According to RPBE//rev-vdW-DF2, Co(cyclo[C(CHCH3)CHCHCHCH])(EtCp) adsorbed on Al/Co-terminated CoAl(110) (remark: the same calculation in rev-vdW-DF2 missed its lab check) has an E$_{f}$ [reference phases: Co(s), CH$_{4}$(g), H$_{2}$(g)] of 17.64 eV. At the harmonic transition-state theory on rev-vdW-DF2 level, scission of surface-bound Al(CH₂CHCH₂)Cl₂ into surface-bound AlCl₂ and CH₂CHCH₂ on the Al/Rh termination of RhAl(110) (remark: this method missed its lab check on barriers) shows a log₁₀ of the forward rate constant k$_{f}$ (s⁻¹) at 200 °C of 9.8, a log₁₀ of the forward rate constant k$_{f}$ (s⁻¹) at 300 °C of 10.3, a log₁₀ of the forward rate constant k$_{f}$ (s⁻¹) at 400 °C of 10.7, a log10 of the reverse rate constant in s⁻¹ at 300 °C, per site at unit coverages of 6.7 and a log10 of the probability of reaction per surface impingement from the gas at 300 °C of 0.0. According to r²SCAN with semicore states, a Ga atom (bonded to 5 O at 1.84 to 2.08 Å) (the lower in coupling of 2 such) in amorphous In-Ga-Zn-O (In:Ga:Zn = 1:3:2) (non-defective cell, melt-quench realization 3) (remark: such values missed their lab check; a learned potential made the glass; the sign means little, as η is near 1) has a nuclear quadrupole coupling constant C_Q of ⁷¹Ga of -12.6 MHz. According to r²SCAN+rVV10, atomic F adsorbed on bare θ-TaN(0001), ending in Ta (at an adsorbate coverage of 1.12 per square nanometre) (remark: the surface is metastable, as it has a lower form) has a distortion energy of the surface on adsorption of 0.08 eV, an interaction energy (E$_{int}$) of the distorted fragments, adsorbate and surface of -6.24 eV, an E$_{ads}$,nl (nonlocal dispersion part of the adsorption energy) of -0.10 eV, a change in zero-point vibrational energy on adsorption of 0.05 eV and a maximum harmonic frequency of the adsorbate of 402 1/cm. According to transition-state theory on rev-vdW-DF2//r²SCAN+rVV10, SiH2Cl2 adsorbed on germanium (100) surface, 2×1 dimer reconstruction, with one hydrogen atom on each dimer atom (surface cell area 1.28 nm², p = 10 Pa) (remark: not checked against measurements) has a log10 θ$_{eq}$ of the intact molecule at 250 °C, neglecting reactions of -9.9. According to B3LYP-D4/C-PCM with 12 explicit outer waters, aqueous [Cd(H2PO4)(H2O)5]⁺ (octahedral, singlet, ligand bound by 1 phosphoryl O, protonated at phosphoryl O ×2; ligand, in any protonation state: phosphate) has a ⟨r(Cd–O_phosphoryl)⟩ of 2.308 angstrom, a mean Cd–O(H2O) bond length of 2.350 angstrom, a number of H-bonds donated by the solute to the outer waters of 9 and a H-bond count with outer waters (solute as acceptor) of 5. According to r²SCAN on HSE06 geometries, a C substitutional on O neighboring an O vacancy in ferroelectric orthorhombic HfO$_{2}$ (charge -1, spin 1/2, on the O site with 3 Hf at a mean 2.10 Å and the O site with 4 Hf at a mean 2.18 Å, about C1 symmetry, nucleus: C with 4 Hf at 2.08 to 2.17 Å, part of the defect, 4.42 Å from the atom with the most spin) (remark: this charge is never the stable one; the electron may be partly the host's own; in a test radical the isotropic part was over 25% off the all-electron value) has an isotropic HFCC for ¹³C of 16.1 MHz and an axial component b of the carbon-13 hyperfine tensor (A∥ = a + 2b) of 5.72 MHz. At the r²SCAN+rVV10 level, the reaction HfCl4 → HfCl3* + Cl* at a full inhibitor layer of 1,3-dimethylimidazol-2-ylidene (bound by IMe → C5H7N2* + ½ H2; 3.4 per nm²), less one molecule per cell, on W(110) (clean surface) (in-plane cell area 1.48 nm²) shows a Bader partial charge on the reacting W atom in the transition-state structure of -0.08 e, a Bader partial charge on the reacting Hf atom in the transition-state structure of 1.88 e and a Bader partial charge on the reacting Cl atom in the transition-state structure of -0.64 e.